C$_{10}$H$_{11}$Cl$_4$GaN$_2$ in Cmc2$_1$ by r2SCAN+rVV10 shifted to the HSE06 gap => photon energy at which the direct absorption coefficient reaches 1 μm⁻¹ 4.69 eV, calculated onset energy in excess of the band gap E$_g$ 0.07 eV, photon energy at which the direct absorption coefficient reaches 10 μm⁻¹ 4.79 eV, α$_{direct}$ at λ = 589 nm 0.00 per μm, ideal solar cell efficiency for a 0.5 μm thick absorber with direct absorption only 0.0 %
NdS in Fm-3m by r2SCAN (remark: metallic, and in good metals electrons carry most of the heat) => bulk modulus divided by modulus of rigidity 2.25, longitudinal speed of sound 4.90 km s⁻¹, transverse speed of sound 2.59 km s⁻¹, Debye sound velocity v$_D$ 2.90 km s⁻¹, Θ$_D$ 300 K, minimum phonon thermal conductivity 0.68 W/m-K